DFT results

Q: What does TASK give for Ti on Si's site near the interface of nitrided SiO2 on the polar faces of 4H-SiC (3.1 Å into the 4H-SiC from interface 1, the Si face, (0001), of 4H-SiC against nitrided SiO2) (remark: one site in one model)?
A: The (0/-1) charge transition level above the VBM of 4H-SiC is 2.68 eV.